Task: estimate the evGW@r²SCAN result for Sn2SeTe (Pmn2_1) (+2.4% [100] uniaxial strain, lateral dimensions fixed).
Answer: calculated band gap 1.04 eV

Task: estimate the r²SCAN+rVV10+SOC result for Ta3W (Immm) (+5.4% [100]/[010] shear strain).
Answer: calculated band gap 0.00 eV

Experimentally, unstrained SiO2 (phase not stated) has a band gap of 9.0 eV (indirect).
Q: What does DFT-r2SCAN give for keatite (SiO2) (P43212) (-4.5% uniaxial strain along [110], other dimensions held)?
A: The calculated band gap is 6.33 eV.

Q: What does DFT-PBEsol give for FePtF6 (P-31c) (spins ferromagnetic)?
A: The calculated band gap is 0.00 eV.